Calculated properties

r2SCAN+rVV10 predicts that plutonium(IV) chloride (space group Cmmm) has a Pu–Cl nearest-neighbor distance of 2.50 Å.
r2SCAN+rVV10 gives Cs4ErY3Se8 (space group R-3m) an electron band mass of 0.48 m_0.
r2SCAN+rVV10 predicts that Tl3NpSb2Se6 (space group C2/m) has an electron m* at 7° relative to [10−1] of 0.14 m_0, an electron m* at 12° relative to [101] of 0.34 m_0 and an effective electron mass in the b direction of 0.35 m_0.
r2SCAN gives the 121Sb Mössbauer spectrum of Cu₃Y₃Sb₄ (space group I-43d) an isomer shift (IS) at the Sb site relative to InSb of 1.21 mm/s, an electric quadrupole interaction parameter eQV_zz for antimony of 7.29 mm/s, a V_zz at the Sb nucleus of -16.6 ×10²¹ V/m² and an EFG asymmetry parameter η at the Sb site of 0.00.